Compound; Space group; Case; Method; Remark; Highest-frequency Γ mode without LO–TO splitting [cm^-1]
Ti4AgCu3; Amm2; -; EAM (force field); "doubtful: it relaxed to a cell whose proportions differ from the given one's by over 8%; without LO-TO splitting"; 274
AgInBi2; P-6m2; -; MACE-MPA-0 (machine-learned potential); without LO-TO splitting; 126
InAlN2; P3m1; -; DFT (PBEsol); without LO-TO splitting; 707
AgCuSn2; P-3m1; -; PET-OMat-S (machine-learned potential); without LO-TO splitting; 182
TiPtSi2; Pmn2_1; -; PET-OMAD-S (machine-learned potential); without LO-TO splitting; 383
In4Se3S; P3m1; -; DFT-LDA; without LO-TO splitting; 267
wolframite-type ScTaO4; -; -4.5% (001) biaxial strain, out-of-plane dimension fixed; DFT (PBEsol); without LO-TO splitting; 887
GdY3Ni4Sb4; P-43m; -; MACE-MPA-0 (machine-learned potential); without LO-TO splitting; 197
B2 RuAl; -; -2.4% uniaxial strain parallel to [110]; DFT (PBE); without LO-TO splitting; 331
In2Ga2SSe3; P3m1; -3% uniaxial strain along [11-20], other dimensions held; PBE+D3(BJ); without LO-TO splitting; 302
ZrGeCl6; P-31m; -; optB88-vdW; without LO-TO splitting; 336
Sr2ZrTiO6; Amm2; -; MACE-MPA-0 (machine-learned potential); without LO-TO splitting; 787
TmAs; Fm-3m; in the TmSb lattice; PET-OMat-S (machine-learned potential); without LO-TO splitting; 84
NbV; Cmmm; +2.25% shear, axes [100] and [001]; DFT (PBE); without LO-TO splitting; 227
PtAsCu6; Fm-3m; -; DFT (r2SCAN); without LO-TO splitting; 238
Al4TeSeS2; P3m1; -; PBE+D3(BJ); without LO-TO splitting; 468